Simulation summary

| formula | space group | theory | total DOS at the Fermi energy calculated with SOC [per eV per atom] |
|---|---|---|---|
| Au8Sn2Bi | C2/m | r2SCAN | 0.38 |
| Pd6AuIn | C2/m | r2SCAN | 0.63 |
| BaMgPt2Ga | I-4m2 | r2SCAN | 0.46 |
| Mg4Pd5Bi4 | R3m | r2SCAN | 0.37 |
| Ti3Ga2Sn | Cmmm | r2SCAN | 0.50 |
| Fr3Ag2Br7 | I4/mmm | r2SCAN+rVV10 | 0.20 |
| Ca4IrGa12 | Im-3m | r2SCAN | 0.50 |
| CaMgAu | P4/nmm | r2SCAN | 0.55 |